Compound; Space group; Case; Theory; Defect formation energy [eV]
Al6C3N2; R-3m; point defect V_{N}^×, 33-atom cell, from the pure elements; SevenNet-l3i5 (machine-learned potential); 4.11